First-principles data

With DFT-r2SCAN, we obtain for the N_O-Sr_Hf complex in hafnium zirconium oxide HfZrO4 (#7) (polar orthorhombic phase, Hf and Zr in alternate (001) planes, charge +2, at a 3-fold site of O, C1 symmetry, local vibrational mode: the 2nd highest of 2, an asymmetric O-N-O stretch) (remark: its lab check passed, but had no case like this) a change in harmonic vibrational frequency on ¹⁵N labelling of the ¹⁴N atom of the defect of -20.4 cm⁻¹.
Calculations on the Zn_Ga-Be_i complex in gallium nitride GaN (charge +1, Cs symmetry, local vibrational mode: the 7th highest of 7, in a phonon gap) with DFT-r2SCAN (remark: its lab check passed, but had no case like this) yield a change in harmonic vibrational frequency upon ¹⁵N labeling of one ¹⁴N located 1.75 Å from the Be of the defect of -6.6 cm⁻¹.